First-principles data

compound, space group, functional, result
V3Mn8Al, P3m1, r²SCAN, average QTAIM atomic volume of V 12.0 Å^3; average QTAIM atomic volume of Mn 13.9 Å^3; average QTAIM atomic volume of Al 11.2 Å^3
hexagonal CoNb3S6, "P6_322, no. 182", r²SCAN, average QTAIM atomic volume of Co 10.3 Å^3; average QTAIM atomic volume of Nb 13.0 Å^3; average QTAIM atomic volume of S 20.9 Å^3
cubic InW4Se8, "F-43m, no. 216", r²SCAN, average QTAIM atomic volume of In 19.7 Å^3; average QTAIM atomic volume of W 15.0 Å^3; average QTAIM atomic volume of Se 24.9 Å^3
Y4BiN3, P63/mmc, r²SCAN, average QTAIM atomic volume of Y 14.4 Å^3; average QTAIM atomic volume of Bi 34.8 Å^3; average QTAIM atomic volume of N 16.8 Å^3
monoclinic Ba3SrLa2Te6, "C2/m, no. 12", r2SCAN+rVV10, average QTAIM atomic volume of Ba 29.4 Å^3; average QTAIM atomic volume of Sr 20.6 Å^3; average QTAIM atomic volume of La 25.1 Å^3; average QTAIM atomic volume of Te 50.0 Å^3
triclinic LaTiO2N, "P1, no. 1", r²SCAN, average QTAIM atomic volume of La 17.7 Å^3; average QTAIM atomic volume of Ti 6.9 Å^3; average QTAIM atomic volume of O 12.1 Å^3; average QTAIM atomic volume of N 12.8 Å^3
TaO2F, Cc, r²SCAN, average QTAIM atomic volume of Ta 9.2 Å^3; average QTAIM atomic volume of O 16.3 Å^3; average QTAIM atomic volume of F 15.0 Å^3
triclinic C2H8Fe2N8O7S4, "P-1, no. 2", r2SCAN+rVV10, average QTAIM atomic volume of Fe 11.6 Å^3; average QTAIM atomic volume of C 6.2 Å^3; average QTAIM atomic volume of O 16.5 Å^3; average QTAIM atomic volume of N 14.8 Å^3; average QTAIM atomic volume of H 2.9 Å^3; average QTAIM atomic volume of S 22.2 Å^3
Co-åkermanite (Ca2CoSi2O7), -, r2SCAN+U, average QTAIM atomic volume of Ca 12.5 Å^3; average QTAIM atomic volume of Co 10.7 Å^3; average QTAIM atomic volume of Si 2.9 Å^3; average QTAIM atomic volume of O 16.0 Å^3
trigonal CdTaSbO6, "P-31c, no. 163", r²SCAN, average QTAIM atomic volume of Cd 14.9 Å^3; average QTAIM atomic volume of Ta 9.1 Å^3; average QTAIM atomic volume of Sb 8.9 Å^3; average QTAIM atomic volume of O 13.8 Å^3
La8Zn, I4/mmm, r²SCAN, average QTAIM atomic volume of La 34.0 Å^3; average QTAIM atomic volume of Zn 32.1 Å^3
La2MnPt3Ga4, P-4m2, r²SCAN, average QTAIM atomic volume of La 21.4 Å^3; average QTAIM atomic volume of Mn 15.0 Å^3; average QTAIM atomic volume of Pt 25.4 Å^3; average QTAIM atomic volume of Ga 15.6 Å^3